Simulation summary

Task: estimate the r2SCANh result for mercuric tungstate (HgWO4) (No. 15).
Answer: net magnetization 0.0 μB per atom

Q: What does PBE give for YAlGe (Cmcm)?
A: The net magnetization is 0.0 μB per atom.

Q: What does r2SCAN+rVV10 give for barium indium tantalate (Ba2InTaO6) (No. 123)?
A: The net magnetization is 0.0 μB per atom.

Task: estimate the r2SCAN+U+rVV10 result for rubidium yttrium cobalt oxide (RbYCo2O5) (No. 123).
Answer: net magnetization 0.0 μB per atom

Task: estimate the r2SCAN result for magnesium nickel boride (Mg2Ni6B) (No. 123).
Answer: net magnetization 0.1 μB per atom

Task: estimate the r2SCAN+U result for Co(BF4)F3 (No. 35).
Answer: net magnetization 0.0 μB per atom

Q: What does r2SCAN give for manganese platinum boride (Mn9Pt8B2) (No. 65)?
A: The net magnetization is 0.0 μB per atom.

Q: What does r2SCAN+D4 give for SbCNCl6 (Cm)?
A: The net magnetization is 0.0 μB per atom.